DFT results

Calculations on Ni₂CoSi₆ (I4/mmm, #139) with MS2 yield a N(E) within ~0.2 eV of EF of 0.139 states/eV per atom.